| Compound | Theory | Result |
|---|---|---|
| O/Au(111) at -2% strain | r2SCAN (VASP, free layers: 2, k points: 12, layers: 6) | O adsorption energy at 1/4 ML coverage 0.03 eV; change in surface work function upon adsorption of 1/4 ML 0.67 eV |
| Σ = 5 (210) CSL boundary in Mo containing two vacancies, one each at the spacious site and the tight site | r²SCAN | segregation energy per point defect -2.32 eV; grain boundary formation energy 3.27 J m-2; excess volume per unit area 0.310 angstrom |
| (101̄3) GB in Ru with C, O and C interstitials at sites 1, 2 and 3 respectively | r²SCAN | segregation energy per point defect -0.83 eV; grain boundary formation energy -0.99 J m-2; excess volume per unit area 0.913 angstrom; specific grain boundary resistance 1.028 fΩ m² |
| P impurity occupying Si site 1 in the amorphous Ti₀.₅₀Si₀.₅₀ contact film on Si (sample 7, neighbouring atoms: 3 Ti and 2 Si) | r2SCAN (VASP, relaxed) | dopant segregation energy referenced to the bulk -0.99 eV; ΔSBH for electrons -0.02 eV; dopant-induced volume change 0.224 Å³ |
| elementary silicon diffusion step along the O–Si⁴⁺–O linkage in model A of the Si(110)–SiO₂ boundary (around site 8, Si–O–Si = 129° and 153°) | r2SCAN (VASP, relaxed, arrangements: 3, force limit: 0.015, mesh: 3) | formation energy E_f relative to the atom in bulk crystalline Si 3.74 eV |
| oxygen on the Ru(0001)-supported Pd monolayer following 1 L O₂ exposure at 350 K | kinetic Monte Carlo on the mean of r2SCAN and BEEF-vdW | Θ(O) 0.00 ML |
| Ga-on-Si substitution with 3 Ti, 2 Ge and 1 Si neighbours at the a-Ti₀.₆₂(Si,Ge)0.38-on-Si₀.₅Ge₀.₅ contact (layer 1, site 1, sample 3) | HSE06 (VASP, unrelaxed, k points: 2) | dopant segregation energy referenced to the bulk -0.57 eV; ΔSBH for electrons 0.041 eV |
| Ru (112̄3) GB with S_i (site 1) + S_i (site 2) + Ru vacancy (loose site) + O_Ru (tight site) | r²SCAN | excess volume per unit area 1.72 angstrom; specific grain boundary resistance 0.962 fΩ m² |
| As for Si in the film (site 1, with 1 Ti and 3 Si as neighbours) at a contact of amorphous Ti0.50Si0.50 on Si, sample 4 | HSE06 (VASP, unrelaxed, datasets: semicore, k points: 2) | dopant segregation energy referenced to the bulk -0.76 eV; ΔSBH for electrons -0.148 eV |
| Σ9(221) copper grain boundary with carbon in interstice 1, oxygen substituted at the spacious site and sulfur substituted at the tight site | PET-MAD (a learned potential) | segregation energy per point defect -0.52 eV; grain boundary formation energy -0.42 J m-2; excess volume per unit area 1.93 angstrom |
| oxygen diffusion step along O–Si(IV)–O at the interface between (001) silicon and SiO₂ (model B, around site no. 16, with Si–O–Si angles of 143° and 152°) under a strain of +2.0% with total charge +1 | HSE06 | defect formation energy relative to the atom in c-Si and an equally charged host 4.29 eV; energy change ΔE of the diffusion jump 0.200 eV; activation energy for migration 0.45 eV |
| +8.95%-strained Os(1 ML)/Pt(111) surface with adsorbed oxygen | PET-MAD (a learned potential) | O adsorption energy at 1/4 ML coverage -5.73 eV; differential Ead of O (θ from 1/4 to 1/2 ML) -4.07 eV; oxygen adsorption energy for the coverage step from 1/2 to 1 ML -2.30 eV; perpendicular stretch frequency ν⊥ of O adatoms at 1/4 ML 379 cm⁻¹ |